Calculated properties

Within HSE06 hybrid DFT, a complex of O-site N and O-site F (N(O)–F(O)) in C-type Y2O3 (charge -1, spin 1/2, about C1 symmetry, nucleus: Y with 5 O at 2.22 to 2.35 Å and 1 F at 2.43 Å, 4.02 Å from the atom with the most spin) (remark: hardly checked against measurements for such a metal; this charge is never the stable one; the orbital term is left out, and may be large; the isotropic part lacks core polarization) is found to have an isotropic hyperfine constant a of yttrium-89 of -32.3 MHz and a ⁸⁹Y uniaxial hyperfine constant (A∥ − a_iso)/2 of -3.44 MHz.
Within r2SCAN on HSE06 geometries, a complex of Al-site Y and O-site C (Y(Al)–C(O)) in alpha-Al2O3 (charge +1, spin 1/2, about C1 symmetry, nucleus: Y with 6 O at 2.06 to 3.06 Å and 1 C at 2.49 Å, part of the defect, 2.49 Å from the atom with the most spin) (remark: a lower, rearranged state exists; the isotropic part lacks core polarization) is found to have an isotropic hyperfine constant a of yttrium-89 of -22.6 MHz and a ⁸⁹Y uniaxial hyperfine constant (A∥ − a_iso)/2 of -4.73 MHz.